{"compound": "bare bixbyite In2O3(111)", "system": "reaction InCl3(THF)* + THF(g) → InCl3(THF)2* at a top In atom (originally bonded to 5 O), 1.78 nm² cell", "method": "ωB97M-V//r²SCAN+rVV10", "remark": "not checked against measurements; a state may be metastable", "ΔE of ligand uptake [eV]": -0.65}
{"compound": "aqueous cleavage of the Si-O bond of Si(OSi(OH)3)F2-OSi(OH)3 (a cluster model of SiO2) by OH⁻", "system": "3 extra explicit H2O, [etchant] = 1 M, associative pathway", "method": "ωB97M-V/C-PCM//B3LYP-D4", "remark": "this method missed its lab check", "relative Gibbs energy of the pre-reactive complex (25 °C, separated reactants as zero) [kJ mol⁻¹]": -51.5, "ΔG‡(TS1) vs. separated reactants (Si–O formation + H transfer, 25 °C) [kJ mol⁻¹]": -30.9, "Gibbs energy of the addition intermediate at 25 °C measured from the isolated reactants [kJ mol⁻¹]": -68.2, "relative free energy of TS2 at 25 °C (Si-O cleavage, separated reactants taken as zero) [kJ mol⁻¹]": -20.6, "Gibbs free energy of the product complex relative to the separated reactants at 25 °C [kJ mol⁻¹]": -44.2}
{"compound": "splitting of surface-bound N(CH3)2 into surface-bound CH3NCH2 and one hydrogen adatom on the silicon/titanium-terminated (131) face of C54 TiSi2 (a-axis shortest, c-axis longest)", "method": "harmonic transition-state theory on optB88-vdW//rev-vdW-DF2", "remark": "the same calculation in rev-vdW-DF2 missed its lab check on barriers", "base-10 logarithm of the forward reaction rate constant in s⁻¹ at 200 °C": 0.1, "base-10 logarithm of the forward reaction rate constant in s⁻¹ at 300 °C": 2.1, "base-10 logarithm of the forward reaction rate constant in s⁻¹ at 400 °C": 3.4, "log10 of the reverse rate coefficient in s⁻¹ per surface site at 300 °C, for unit coverages of the reacting species": 3.5}
{"compound": "amorphous HfO2 surface with OH at an areal density of 6.7 nm⁻²", "system": "surface Hf atom (bonded to 6 O, and to N of the adsorbate; 1.4 Å below the adsorbate-free surface's top heavy atom) beside intact adsorbed HfCp(NMe2)3, surface coverage 0.84 nm⁻²", "method": "HSE06 ΔSCF on r²SCAN+rVV10 geometries", "remark": "its lab check passed, but had no case like this; one small patch, and a learned potential made the glass; its calibration, in a metal, may not carry over; at best metastable, as a reacted form is lower; a bond of the surface opens; less sure for a transition metal in a compound", "BE(Hf 4f7/2) relative to E_vac of the surface prior to adsorption (single-line experimental calibration) [eV]": 21.07}